Within HSE06-D3(BJ)//r2SCAN+rVV10, the reaction MoO2Cl2 → MoO2Cl* + Cl* at a full inhibitor layer of 3-hexyne (bound by hexyne + H* → C6H11*; 2.5 per nm²), less one molecule per cell, on amorphous HfO2 with 6.7 OH/nm² (slab cell with a surface area of 1.19 nm²) (remark: not checked against measurements; in the adsorbed product the ligand only bridges to the surface; one patch of a glass that a learned potential made) is found to have a ΔE, separated reactants → adsorbed products of -1.72 eV. Within r2SCAN+rVV10, the reaction [C4H7O]* + Mo(CO)6 → [C4H7O]Mo(CO)5* + CO at a full inhibitor layer of butanal (bound by butanal → C4H7O* + ½ H2; 5.6 per nm²), less one molecule per cell, on clean (100)-oriented TiN surface (slab cell with a surface area of 1.78 nm²) (remark: an unconfirmed saddle) is found to have a reacting Mo···O separation at the transition state of 2.95 Å and a reacting Mo···C separation at the transition state of 3.10 Å. MoCl5 adsorbed on a full inhibitor layer of (dimethylamino)trimethylsilane (bound by SiMe3(NMe2) → SiC3H9* + C2H6N*; 1.2 per nm²), less one molecule per cell, on W(110)-(2×1)-O (0.5 ML, threefold hollow sites) (slab cell with a surface area of 1.70 nm²) was studied in optB88-vdW//r2SCAN+rVV10 (remark: not checked against measurements), where its E_ads of the molecule (negative = bound) equals -3.05 eV. Within transition-state theory on r2SCAN+rVV10, the reaction O-H* + InMe3 → O-InMe2* + CH4 (InMe3 = trimethylindium) at a full inhibitor layer of (dimethylamino)trimethylsilane (bound by SiMe3(NMe2) + H* → SiC3H9* + C2H7N; 2.7 per nm²), less one molecule per cell, on amorphous Al2O3 with 7.2 OH/nm² (in-plane cell area 1.11 nm², pressure of the gas 10 Pa) (remark: not checked against measurements; one patch of a glass that a learned potential made; the slab has a lower form; with estimated vibrations) is found to have a log10 of the site-normalized net reaction rate in s⁻¹ at 150 °C, with competing channels neglected of 3.2, a log10 of the site-normalized net reaction rate in s⁻¹ at 250 °C, with competing channels neglected of 2.2 and a log10 of the site-normalized net reaction rate in s⁻¹ at 350 °C, with competing channels neglected of 1.5. Within transition-state theory on optB88-vdW//r2SCAN+rVV10, bis(ethylcyclopentadienyl)ruthenium adsorbed on a full inhibitor layer of (tert-butyl)(dimethylamino)dimethylsilane (bound by SiMe2(tBu)(NMe2) → SiC8H20N* + ½ H2; 1.9 per nm²), less one molecule per cell, on bare Ru(0001) (1.57 nm² cell, gas at 10 Pa) (remark: not checked against measurements; the inhibitors move aside, over an unknown barrier; with estimated vibrations) is found to have a lg θ_eq for molecular adsorption at 250 °C, with no reactions considered of 0.0. Bis(cyclopentadienyl)ruthenium adsorbed on low-cristobalite SiO2(101) carrying 4.9 surface-bound Cl per nm² (slab cell with a surface area of 1.63 nm²) was studied in transition-state theory on HSE06-D3(BJ)//r2SCAN+rVV10 (remark: not checked against measurements), where its Arrhenius parameter E_a of molecular desorption at 250 °C equals 0.43 eV, its 150 °C rate constant for desorption as the intact molecule, as log10(k/s⁻¹) equals 11.1, its 250 °C rate constant for desorption as the intact molecule, as log10(k/s⁻¹) equals 12.1 and its 350 °C rate constant for desorption as the intact molecule, as log10(k/s⁻¹) equals 12.8. The reaction MoOF3* + H2 → MoHOF2* + HF on amorphous MoO3 (OH coverage 4.1 nm⁻²) as native molybdenum oxide, functionalized via O-H* + MoOF4 → O-MoOF3* + HF (in-plane cell area 1.46 nm², pressure of the gas 10 Pa) was studied in transition-state theory on HSE06-D3(BJ)//r2SCAN+rVV10 (remark: not checked against measurements; from a constrained structure, not a true saddle; one patch of a glass that a learned potential made; the precursor's own reaction is doubtful; with estimated vibrations), where its log10 of the site-normalized net reaction rate in s⁻¹ at 150 °C, with competing channels neglected equals -14.1, its log10 of the site-normalized net reaction rate in s⁻¹ at 250 °C, with competing channels neglected equals -10.7, its log10 of the site-normalized net reaction rate in s⁻¹ at 350 °C, with competing channels neglected equals -8.3 and its log10 of the site-normalized net reaction rate in s⁻¹ at 450 °C, with competing channels neglected equals -6.6. Within r2SCAN+rVV10, the reaction [C4H7O]* + MoF6 → F* + [C4H7O]MoF5* at a full inhibitor layer of butanal (bound by butanal → C4H7O* + ½ H2; 5.9 per nm²), less one molecule per cell, on clean Mo(110) surface (slab cell with a surface area of 1.54 nm²) (remark: not checked against measurements; from a constrained structure, not a true saddle) is found to have an E_TS − E(separated reactants) of -1.24 eV. The reaction RuO4 → RuO3* + O* on clean Cu(100) surface (slab cell with a surface area of 1.01 nm²) was studied in optB88-vdW//r2SCAN+rVV10 (remark: r2SCAN+rVV10 missed its lab check on barriers; a higher saddle may lie on the way; the path was followed in a higher electronic state), where its E_TS − E_IS, with the adsorbed state as initial state (IS) equals 0.30 eV and its E_TS − E(separated reactants) equals -2.46 eV. The reaction [C4H9S]* + HfCl4 → Cl* + [C4H9S]HfCl3 at a full inhibitor layer of butanethiol (bound by BuSH + OH* → C4H9S* + H2O; 5.8 per nm²) on hydroxylated h-La2O3(0001) with 10.0 OH nm⁻² (in-plane cell area 1.20 nm², pressure of the gas 10 Pa) was studied in transition-state theory on r2SCAN+rVV10 (remark: not checked against measurements; a higher saddle may lie on the way; from a constrained structure, not a true saddle; other bonds change too; the slab has a lower form; the surface has many forms, and lower ones may exist; with estimated vibrations), where its log10 of the site-normalized net reaction rate in s⁻¹ at 150 °C, with competing channels neglected equals -24.0, its log10 of the site-normalized net reaction rate in s⁻¹ at 250 °C, with competing channels neglected equals -19.9 and its log10 of the site-normalized net reaction rate in s⁻¹ at 350 °C, with competing channels neglected equals -17.0. Within r2SCAN+rVV10, the reaction Mo(PhEt)* + H2 → Mo(H2)* + PhEt (with the co-reactant's H-H bond parted) on hydroxylated monoclinic ZrO2(-111), with 4.5 bridging OH per nm², carrying the product of Mo(PhEt)2 → Mo(PhEt)* + PhEt (slab cell with a surface area of 1.33 nm²) (remark: the precursor's own reaction is doubtful; the saddle covers only an earlier part of the step) is found to have a d_TS(Mo–H) of the bond formed in the reaction of 2.63 Å, a smallest of the 6 scissile molybdenum–carbon bond distances at the transition state of 2.21 Å, a longest of the 6 scissile Mo–C bond lengths in the TS geometry of 2.28 Å and a lower bound on the magnitude of the imaginary vibrational frequency at the transition state of 159 1/cm. Within transition-state theory on HSE06-D3(BJ)//r2SCAN+rVV10, the reaction O-H* + Hf(NMe2)4 → O-Hf(NMe2)3* + HNMe2 (Hf(NMe2)4 = tetrakis(dimethylamido)hafnium) at a full inhibitor layer of (dimethylamino)trimethylsilane (bound by SiMe3(NMe2) + H* → SiC3H9* + C2H7N; 2.8 per nm²), less one molecule per cell, on hydroxylated wurtzite ZnO(0001), with 5.6 bridging OH per nm² (1.44 nm² cell, gas at 10 Pa) (remark: not checked against measurements; other bonds change too; the polar slab has an unscreened field; with estimated vibrations) is found to have an Arrhenius parameter E_a for the rate constant from the adsorbed state at 250 °C of 0.63 eV, a lg(k/s⁻¹) for the reaction starting from the adsorbed state, 250 °C of 7.0, a decadic logarithm of the reverse reaction rate constant, k in s⁻¹, at 250 °C of 9.8 and a log10 of the reaction probability per surface collision at 250 °C of -0.3.